DFT results

HfZrTiN3 in P3m1, +1.5% biaxial strain in the (0001) plane / GGA-PBEsol / lattice constant a 3.183 Å / c lattice constant 7.546 Å / ρ 9.018 g/cm³ / average nearest-neighbor distance ⟨dNN⟩ 2.204 Å / d_min(Zr–first shell) 2.251 Å / d_max from Zr to its first coordination shell 2.299 Å
MoSi₄C₅ in P3m1, No. 156, uniaxial strain ∥ [11-20]: +1.6% / GGA-PBEsol / lattice constant a 3.095 Å / c lattice constant 13.07 Å / ρ 4.069 g/cm³ / average nearest-neighbor distance ⟨dNN⟩ 1.901 Å / d_min(C–first shell) 1.886 Å / d_max from C to its first coordination shell 2.089 Å